Simulation summary

We ran r²SCAN on Fe2PdAg (#129) and found that its density ρ is 9.63 g/cm³, its energy relative to competing phases is -7 meV/atom, its cohesive energy is 4.15 eV/atom and its N(E_F) is 0.42 per eV per atom.